DFT results

PBEsol0 gives a neutral Hf vacancy (site 2 of 2) in Pb3Hf2SnO9 (space group P3m1) (30-atom cell) (remark: doubtful: the moment doesn't fit the electron count, so bands are partly filled on this k-mesh) a calculated largest energy gap near the Fermi level of 1.313 eV, a calculated highest occupied to lowest unoccupied eigenvalue gap of 0.000 eV, a total spin magnetic moment of the cell of 2.222 μB and a largest local magnetic moment (spin contribution) of 0.671 μB.
DFT-PBEsol gives the (010) surface plane of TiHf2NbO8 (space group Cmmm) (film thickness 10.2 Å) a work function φ of 3.87 eV.
WC gives Ag3AsO4 (space group P-43n) (remark: doubtful: the average over energy may be far from the value at the Fermi level itself, and can even change the other way) a density of electronic states g(E) within roughly 0.4 eV on either side of the Fermi level of 0.315 states/eV per atom.
hybrid DFT (HSE06) gives SmCo2Ge2 (space group I4/mmm) a density of electronic states g(E) within roughly 0.2 eV on either side of the Fermi level of 0.491 states/eV per atom, an electron spin polarization in an energy window around E_F of 47.57 % and a largest local magnetic moment (spin contribution) of 5.705 μB.
BLYP gives the (10-10) surface plane of La6RhSn2 (space group P-62m) (film thickness 22.0 Å) a work function φ of 1.38 eV.
HSE06+D3(BJ) predicts that V(Ta)^{×} in TaOCl2Br (space group C2/m) (30 atoms per supercell) has a calculated largest energy gap near the Fermi level of 2.066 eV, a calculated highest occupied to lowest unoccupied eigenvalue gap of 0.518 eV, a total spin magnetic moment of the cell of 1 μB and a largest local magnetic moment (spin contribution) of 0.239 μB.
DFT-PBEsol predicts that Pb(Sn) in Pt2Sn3 (space group R-3c) (site fraction 1/18) has a density of electronic states g(E) within roughly 0.4 eV on either side of the Fermi level of 0.424 states/eV per atom.
hybrid DFT (HSE06) gives Te(S) in BeCu2SiS4 (space group I-42m) (site fraction 1/20) a length of lattice vector a of 5.036 Å, a cell length c of 10.84 Å, an average distance from the impurity site to the 4 nearest atoms of 2.473 Å and a lattice volume change on a per-atom basis of 2.182 %.
PBEsol+DMFT predicts that V2WSi5Ge (space group C2) has a largest long-lived d-shell local moment in the paramagnetic state of 0.235 μB, a largest unscreened (instantaneous) d-shell local moment of 1.841 μB and a quasiparticle mass enhancement factor m*/m_b of 1.199.
DFT-PBEsol gives V(Mn)^{×} (next to 2 Fe and 10 Mn) in Mn7Fe (space group Fm-3m) (32 atoms per supercell) (remark: doubtful) a mean outward displacement of first-shell atoms from the defect site of -0.051 Å and a largest host-atom relaxation distance of 0.084 Å.
r2SCAN+SOC gives the (110) surface plane of Zr3Ti2Ag (space group P4/mmm) (film thickness 8.7 Å) (remark: doubtful: it includes the strain energy of another functional's geometry) a surface energy σ of 1.66 J m⁻².
DFT-PBEsol predicts that B2PAs (space group I-42d) has a calculated largest energy gap near the Fermi level of 1.067 eV and a calculated highest occupied to lowest unoccupied eigenvalue gap of 1.067 eV.
DFT (LDA) predicts that the (100) surface plane of VNi3 (space group Pmmn) (film thickness 6.1 Å) (remark: doubtful: it includes the strain energy of another functional's geometry) has a surface energy σ of 2.92 J m⁻².
GW (G₀W₀@r2SCAN) gives Ca(Ba) (7-fold site) in orthorhombic Ba2SiO4 (site fraction 1/8) a calculated largest energy gap near the Fermi level of 6.948 eV and a calculated highest occupied to lowest unoccupied eigenvalue gap of 6.948 eV.
DFT (r2SCAN) predicts that the (100) surface plane of HfCoSi2 (space group Cmcm) (film thickness 9.3 Å) has a surface energy σ of 1.97 J m⁻².
DFT (r2SCAN) gives the (10-10) surface plane of Sc2Ni3Zn (space group P6_3/mmc) (film thickness 8.6 Å) a work function φ of 3.48 eV.